Crystal  Space group  Method  E_form [eV/atom]
LaNi3Pb2  P6/mmm  PET-OMat-S (machine-learned potential)  -0.02